DFT results

Crystal; System; Theory; Remark; (+1/+3) charge transition level above the VBM [eV]; (0/+1) charge transition level above the VBM [eV]
borosilicate glass with 4 B per 15 Si and one extra In atom; mean over the most stable site of each cell; HSE06 on r²SCAN geometries; "not checked against measurements; the glass is a bond-switching model"; 0.49; 5.64